We ran HSE06@PBE on cubic ZrBaO3 (-1.2% uniaxial deformation along [111]) and found that its theoretical smallest direct gap is 5.186 eV. In experiments on unstrained ZrBaO3 (cubic perovskite, Pm-3m), the smallest direct gap is 5.3 eV (Gamma-Gamma).